Computed values

compound & symmetry & case & experimental value & method & remark & result \\
\hline
wurtzite zinc(II) sulfide & - & (11$\bar{2}$0) face, 7.6 Å thick film & bulk ZnS (2H, P63mc): band gap = 3.91 eV (2 K, gap at Gamma) & HSE06@PBE & - & calculated minimum vertical band gap 3.937 eV \\
Zn$_2$Cd$_3$MgS$_6$ & P1 & V$_\text{Cd}^{0}$ (site 3 of 3), supercell size: 24 atoms, reference: pure elements & - & PBE & - & formation energy 3.9 eV \\
ordered Sn$_{0.5}$Ge$_{0.5}$Bi$_2$Te$_4$ & C2/m & two-dimensional (2D) nanosheet, 1 ML & - & rVV10 & - & energy of cleavage 0.4 J m-2 \\
BiSb$_3$Te$_6$ & Cm & - & - & HSE03 & - & calculated energy gap between occupied and unoccupied states 0.142 eV \\
B2 RhAl & Pm$\bar{3}$m & Pt$_\text{Rh}$, 12.5% Pt doping & - & PBEsol & doubtful & D(E) averaged from about 0.4 eV below to about 0.4 eV above E$_F$ 0.382 states/eV per atom \\
tetragonal Ni$_2$BaAs$_2$ & I4/mmm & (101) face, 11.6 Å thick film & - & PBE & - & WF 4.1 eV \\
vacancy-ordered double perovskite potassium bromoplatinate & Fm$\bar{3}$m & (111) face, 12.2 Å thick film & - & r²SCAN+rVV10 & - & calculated minimum vertical band gap 1.594 eV \\
PdScSb & - & slab model of the (110) surface, around 9 Å in thickness, indices relative to the ordered structure's axes & - & HSE06 & - & electron affinity (EA) 3.5 eV \\
1T-SnSSe & - & As$_\text{Se}$, 11.1% As doping & - & rev-vdW-DF2 & - & total spin magnetic moment of the cell 0.993 μB; highest spin magnetic moment among all atomic sites 0.165 μB \\
ordered Hf$_{0.5}$Ti$_{0.5}$Si$_2$ & F222 & Nb$_\text{Ti}$, 1-in-6 replacement & - & PET-OMat-S (machine-learned potential) & - & substitutional energy -0.1 eV \\
Ag$_2$Na & P6/mmm & In$_\text{Ag}$, 1-in-18 replacement & - & r2SCAN & - & D(E) averaged from about 0.4 eV below to about 0.4 eV above E$_F$ 0.263 states/eV per atom \\
ordered CdS$_{0.5}$Se$_{0.5}$ & P4/mmm & (110) face, 8.3 Å thick film & - & LDA & - & D(E) averaged from about 0.2 eV below to about 0.2 eV above E$_F$ 0.169 states/eV per atom \\